Computed values

Formula  Symmetry  System  Functional  Remark  Density of states within about 0.2 eV of the Fermi level [states/eV per atom]
hexagonal ZrBr$_{3}$ (zirconium tribromide)  P6$_{3}$/mcm  +2.4% biaxial strain in the (11-20) plane  r2SCAN+D3(BJ)  doubtful  0.314